DFT results

Compound & Space group & Functional & Enthalpy of formation [eV per atom] \\
\hline
In3Ga4AlN8 & Pm & PET-OMat-S (machine-learned potential) & -0.37 \\
Li4Cl3Br & R-3m & PET-OMat-S (machine-learned potential) & -1.88 \\
NbSiC2 & P3m1, trigonal & LDA & 0.03 \\
GaAl2PAs2 & I-4m2, tetragonal & PBE & -0.48 \\